DFT results

The reaction Al-O + HCl → Al-Cl + H-O of one molecule with one Al-O bond in non-crystalline Al2O3 (one bond chosen for a low-lying TS, d(Al–O) = 1.88 Å, ∠Al–O–Al = 94° and 131° from this bond, 5 O on the attacked Al, 3 Al on the leaving O) was studied in PBE0-D3(BJ) on r²SCAN+rVV10 geometries (remark: the same calculation in r2SCAN+rVV10 missed its lab check on reaction energies; a learned potential made the glass; other bonds change too; the search is unsure in glasses with a metal; the molecule falls apart with no barrier; the attacked bond doesn't fully break), where its product-state energy with the free molecule plus empty glass as the zero of energy (negative = more stable) equals -0.55 eV.

Within DFT-HSE06, a Ta_i center in wurtzite GaN (remark: a lower state may be missing; the guest may have taken a host atom's site; this method missed its lab check on levels) is found to have an emission linewidth at 300 K for hole capture by the +2 charge state of 0.51 eV.

An O atom (bonded to 1 In, 1 Ga and 1 Zn; 3.87 Å from the defect) at an O vacancy (charge +2; the missing O was bonded to 1 In, 1 Ga and 1 Zn; nearest metals Zn at 2.3 Å, Zn at 2.8 Å, Ga at 3.0 Å, Ga at 3.0 Å and In at 3.2 Å) in InGaZnO4 quenched into the amorphous state at 3 K ps⁻¹ was studied in DFT-r2SCAN (remark: not checked against measurements; a learned potential made the glass; without the cell's charged background, about 0.2 eV higher per unit of positive charge; with the core hole its sign may differ), where its initial-state O 1s binding energy relative to the average for oxygen in the defect-free film equals 0.11 eV and its O 1s binding energy shift in the initial-state approximation, relative to the same atom without the defect equals -0.16 eV.

Within DFT (LDA), a (111) superlattice composed of the perovskites SrTiO3 and SrZrO3 (period of 1 + 3 cation planes, relaxed to zero stress, P21/c, pseudocubic frame with a ≤ b ≤ c, mechanically clamped single-domain response at 0 K) (remark: not checked against measurements; omits the quantum motion that keeps real SrTiO3 non-polar) is found to have an orientationally averaged static dielectric constant of 47.8, an ε⊥(ω = 0) normal to the layers of 44.3, an εa(0) of 50.5, an εb(0) of 46.4 and a static relative permittivity along the c axis of 46.4.

Within DFT-r2SCAN, an O atom (bonded to 3 In at 2.09 to 2.16 Å) in amorphous phase of In-Ga-Zn-O with 4:1:1 cation stoichiometry (quenched sample no. 1, free of defects) (remark: such values missed their lab check; a learned potential made the glass) is found to have a ¹⁷O QCC (C_Q) of 2.69 MHz and a quadrupolar asymmetry parameter ηQ of 0.52.

Within r²SCAN-D4//ωB97X-D3(BJ), gaseous OiPr (name: isopropoxyl radical) (remark: not checked against measurements) is found to have an ionization energy without geometry relaxation of 9.73 eV, an adiabatic IP (cation undergoes rearrangement) of 5.68 eV, an electron affinity (vertical) of 1.42 eV and a vertical electron detachment energy of the anion of 1.77 eV.

An In atom (bonded to 5 O; 3.95 Å from the defect) at interstitial H (charge +1; as a hydroxyl; nearest metals Ga at 2.4 Å, In at 2.6 Å, In at 2.9 Å, Zn at 3.0 Å and Ga at 3.1 Å) in amorphous In-Ga-Zn oxide (In:Ga:Zn = 2:3:1) was studied in HSE06 on r²SCAN geometries (remark: such values missed their lab check, which had only other elements; a learned potential made the glass; includes a lasting rearrangement of the glass; the sign means little, as η is near 1), where its C_Q (e²qQ/h) of ¹¹⁵In equals -222 MHz.

Within harmonic transition-state theory on optB88-vdW//rev-vdW-DF2, CNC(CH2)NC* → CNCNC* + CH2* on Ni(111) (remark: the same calculation in rev-vdW-DF2 missed its lab check on barriers) is found to have a log10 k_fwd (s⁻¹) at 200 °C of -7.3, a log10 k_fwd (s⁻¹) at 300 °C of -3.9, a log10 k_fwd (s⁻¹) at 400 °C of -1.4 and a log₁₀(k_−1/s⁻¹), reverse step, per site with θ = 1 for each reacting adsorbate, T = 300 °C of 9.5.

Within LAK on r²SCAN geometries, an O atom (bonded to 1 In, 2 Ga and 1 Zn; to 2 Ga and 1 Zn without the defect; 2.44 Å from the defect) at an O vacancy (charge +2; the missing O was bonded to 1 In, 1 Ga and 1 Zn; nearest metals In at 2.2 Å, Ga at 2.5 Å, Zn at 2.7 Å, Zn at 3.0 Å and Ga at 3.8 Å) in amorphous In-Ga-Zn oxide (In:Ga:Zn = 1:3:2) (remark: such values missed their lab check; a learned potential made the glass; includes a lasting rearrangement of the glass) is found to have a ¹⁷O QCC (C_Q) of -4.48 MHz.

Within binary-encounter-Bethe (BEB) theory on Hartree-Fock orbitals with an ωB97M-V threshold, gaseous TiCpH2 (name: (cyclopentadienyl)dihydridotitanium) (remark: not checked against measurements; Hartree-Fock's electronic state may differ from DFT's) is found to have a σ_ion (total, electron impact, 8 eV) of 0.166 Å², a σ_ion (total, electron impact, 10 eV) of 0.982 Å², a σ_ion (total, electron impact, 12 eV) of 2.21 Å², a σ_ion (total, electron impact, 15 eV) of 4.07 Å², a σ_ion (total, electron impact, 20 eV) of 7.35 Å² and a σ_ion (total, electron impact, 30 eV) of 11.9 Å².

gaseous SiH2F (name: fluorosilyl radical) was studied in ωB97M-V without VV10//ωB97X-D3(BJ) (remark: not checked against measurements), where its electronic contribution to the mean static polarizability equals 4.71 Å3.

Within ωB97X-D3(BJ), gaseous SnMe(NMe2)3 (name: tris(dimethylamido)(methyl)tin) is found to have a zero-point energy of 7.695 eV.

(diisopropylamino)silane adsorbed on a full inhibitor layer of (dimethylamino)trimethylsilane (bound by SiMe3(NMe2) → SiC5H14N* + ½ H2; 2.0 per nm²) on bare Mo(110) (1.54 nm² cell) was studied in transition-state theory on optB88-vdW//r²SCAN+rVV10 (remark: not checked against measurements; its electronic state is in doubt; with estimated vibrations), where its log10 of the molecular desorption rate constant in s⁻¹ at 150 °C equals 12.3.

Within DFT-r2SCAN, Na on Ti's site in TiN in Fm-3m (remark: not checked against measurements) is found to have an E_sol(Na), μ_Na = E_bulk(Na), μ_Ti = E_bulk(Ti) of 2.89 eV.

The reaction O-H* + HfCp2Me2 → O-Hf(C5H5)2Me* + CH4 (HfCp2Me2 = bis(cyclopentadienyl)dimethylhafnium) at a full inhibitor layer of acetic acid (bound by AcOH + OH* → C2H3O2* + H2O; 3.4 per nm²), less one molecule per cell, on a-SiO2 (4.1 OH/nm²) (surface cell area 1.45 nm², p = 10 Pa) was studied in transition-state theory on r²SCAN+rVV10 (remark: not checked against measurements; one patch of a glass that a learned potential made; the slab has a lower form; with estimated vibrations), where its Arrhenius activation energy for reaction from the adsorbed state (250 °C) equals 0.65 eV, its log10 of the attempt frequency for reaction from the adsorbed state in s⁻¹ at 250 °C equals 12.2, its common logarithm of the forward reaction rate coefficient (per second, from the adsorbed state) at 250 °C equals 5.9, its log10(k_rev/s⁻¹) at 250 °C equals -7.6 and its log10 of the reaction probability at 250 °C equals -5.5.

Within r²SCAN+rVV10//rev-vdW-DF2, CH3CH2CHCH2 adsorbed on the Ru (10-11) facet (remark: the same calculation in rev-vdW-DF2 missed its lab check) is found to have an E_ads (negative if bound) of -2.06 eV and a reaction energy of formation from gaseous CH4 and gaseous H2 of 1.83 eV.